| formula | case | method | remark | result |
|---|---|---|---|---|
| gas-phase reaction GaH2(OH) → GaH(OH) + H | - | a collision-limit estimate on CCSD(T)//PBE0-D3(BJ) | not checked against measurements | log10 of the upper-bound first-order rate constant (s⁻¹) in the high-pressure limit at 200 °C -20.4; log10 of the upper-bound first-order rate constant (s⁻¹) in the high-pressure limit at 300 °C -14.0; log10 of the upper-bound first-order rate constant (s⁻¹) in the high-pressure limit at 400 °C -9.4 |
| AlN(10-10), with one OH on each top Al and one H on each top N, after replacing 4.3 OH per nm² by Cl | 0.93 nm² cell | r²SCAN+rVV10 | the starting surface has a lower form | number of back bonds broken in the simulation cell 0.0 |
| cyclo-CH2CH2CH2CHCH adsorbed on the Al/Ni-terminated NiAl(110) surface | - | rev-vdW-DF2 | - | maximum C-C bond length within the adsorbate 1.55 Å |
| gas-phase dissociative ionization e⁻ + Rh(NH2)(chd) → Rh(chd) + NH2⁺ + 2 e⁻ | chd: 1,3-cyclohexadiene | PBE0-D3(BJ)//ωB97X-D3(BJ) | not checked against measurements | thermodynamic threshold energy at 0 K 14.60 eV |
| bare, unpassivated (110) RuAl | C atom (bonded to O and Co, and to 2 Ru and Al of the surface; one of 2 alike) of intact adsorbed Co(CO)3(NO), coverage 1.00 per nm² | r²SCAN ΔSCF on r²SCAN+rVV10 geometries | its lab check passed, but had no case like this; at best metastable, as a reacted form is lower | binding energy E_b of the carbon 1s level with respect to the Fermi energy after calibration to one experimental line 285.31 eV |
| gas-phase ligand-exchange reaction NbCl5 + Si2H6 → NbHCl4 + SiH3SiH2Cl | - | ωB97X-D3(BJ) | - | S(products) − S(reactants) at 298 K and 1 bar 29.7 J/(mol K); ΣZPE(products) − ΣZPE(reactants) 2.4 kJ mol⁻¹ |
| trisilylamine adsorbed on TiN(111), with a full layer of O in the places of the next N, and H on one O in three | coverage 1.08 per nm², intact | rev-vdW-DF2 | not checked against measurements; an idealized termination | adsorption energy (negative if bound) -0.67 eV |
| gaseous ReI3 | name: rhenium triiodide | ωB97X-D3(BJ) | - | Re partial atomic charge (Hirshfeld) 0.26 e; lowest Hirshfeld (stockholder) charge at any one iodine centre -0.09 e; maximum Hirshfeld atomic charge q_max(I) -0.08 e; Hirshfeld spin on Re 3.32; least positive Hirshfeld spin population of any iodine atom 0.19; highest I Hirshfeld spin population 0.24 |
| amorphous Si3N4, surface groups: 4.3 NH2/nm² + 4.3 NH/nm² | reaction [C2H2N3]* + Ru(EtCp)2 → EtCp* + [C2H2N3]Ru(EtCp) (Ru(EtCp)2 = bis(ethylcyclopentadienyl)ruthenium) at a full inhibitor layer of 1,2,4-triazole (bound by triazole + NH2* → C2H2N3* + NH3; 3.4 per nm²), 1.16 nm² cell | r²SCAN+rVV10 | not checked against measurements; from a constrained structure, not a true saddle; its edge-sharing tetrahedra may be unusually reactive; one patch of a glass that a learned potential made; the slab has a lower form | apparent barrier (transition state vs. separated reactants) 4.14 eV; activation barrier relative to the adsorbed state 5.03 eV |
| carbon–iridium neutral-atom pair in isolation | lowest electronic state found, relative to the separate atoms | scalar-relativistic MP2 | not checked against measurements | pair interaction energy at an interatomic distance of 0.2 Å 7283.8 eV; pair interaction energy at an interatomic distance of 0.25 Å 4467.4 eV; pair interaction energy at an interatomic distance of 0.3 Å 2919.5 eV; pair interaction energy at an interatomic distance of 0.35 Å 1966.2 eV; pair interaction energy at an interatomic distance of 0.4 Å 1359.2 eV; pair interaction energy at an interatomic distance of 0.45 Å 966.2 eV |
| Si–N bond rupture upon HF attack on the silicon nitride model compound Si(NH2)(OH)2-NH2 in aqueous media | 3 further explicit waters, etchant at 1 mol/L, associative path | LC-ωPBE-D3(BJ)/SMD//B3LYP-D4 | this method missed its lab check; ωB97M-V's Si-N barriers are far below those from measured etch rates | ΔG‡ at 25 °C (maximum rise in G from the reactants or any prior minimum) 28.7 kJ mol⁻¹; log10 of the reaction rate per bond in 1/s from the Eyring equation at 25 °C with 1 M etchant 7.8 |
| W(CO)6 on fluorinated m-HfO2(001) (7.6 bridging F/nm²) | coverage 0.95 per nm², intact | RPBE-D3//r²SCAN+rVV10 | not checked against measurements; one of several forms of this termination; the surface is metastable, as it has a lower form | adsorption energy (negative if bound) -0.57 eV |